Q: What does DFT (r2SCAN) give for a neutral boron-on-arsenic antisite (site 5 of 6) in As3B2Ga [P3m1] (36-atom simulation cell)?
A: The average outward displacement of the defect's nearest neighbors is -0.319 angstrom and the largest displacement of a host atom is 0.518 angstrom.